{"compound": "tetragonal BaSrTi2O6 (BST50)", "space_group": "No. 123", "method": "HSE06 hybrid DFT", "volume per atom [Å^3/atom]": 12.2}
{"compound": "tetragonal PtAg8", "space_group": "No. 139", "method": "r2SCAN meta-GGA", "volume per atom [Å^3/atom]": 17.0}
{"compound": "trigonal TiCu3Al2", "space_group": "No. 164", "method": "r2SCAN meta-GGA", "bulk modulus B_0 [GPa]": 137}
{"compound": "HfIrSi", "space_group": "Pnma", "method": "r2SCAN meta-GGA", "density [g/cm^3]": 14.07, "decomposition energy (negative if stable) [meV per atom]": -116, "cohesive energy (E_coh) [eV per atom]": 7.21, "D(E_F) [per eV per atom]": 0.58}